Simulation summary

| compound | space group | lab value | method | result |
|---|---|---|---|---|
| Cd₂Ba₂As₂O | #194 | - | r2SCAN+rVV10 | in-plane (ab) hole effective mass 0.29 m_e; c-axis hole effective mass 1.7 m_e |
| Al₂CO | #115 | - | r2SCAN | in-plane (ab) hole effective mass 0.52 m_e; c-axis hole effective mass 7.2 m_e |
| NpLiCsSe₃ | #63 | - | r2SCAN+rVV10 | hole mass along the a-axis 1.2 m_e; c-axis hole effective mass 3.6 m_e; effective mass of holes in the b direction 32 m_e |
| Bi₃SbTe₆ | #11 | - | r2SCAN+rVV10 | hole effective mass at 4 degrees from the crystallographic a direction 0.43 m_e; effective mass of holes in the b direction 1.2 m_e; mh at 4° to the (001) plane normal 1.9 m_e |
| C₁₀H₇Br₂NO₃S | #2 | - | r2SCAN+rVV10 | hole mass along the a-axis 1.9 m_e |
| Cd₃Ag₂Cl₈ | #12 | - | r2SCAN+rVV10 | hole effective mass at 2° from the normal to the bc plane 3.5 m_e; hole eff. mass (2° from c) 8.8 m_e; effective mass of holes in the b direction 9.5 m_e |
| UCa₂Rb₂O₆ | #12 | - | r2SCAN | effective mass of holes in the b direction 2.8 m_e; mh at 9° to the (001) plane normal 6.2 m_e; hole effective mass at 9 degrees from the crystallographic a direction 12 m_e |
| chalcopyrite GaCuSe₂ | - | hole mass = 1.2 m_e | r2SCAN | in-plane (ab) hole effective mass 0.74 m_e; c-axis hole effective mass 0.49 m_e |